When AlCu5 [P2/m] is calculated with DFT-PBEsol, the Debye temperature from elastic constants is 363.8 K.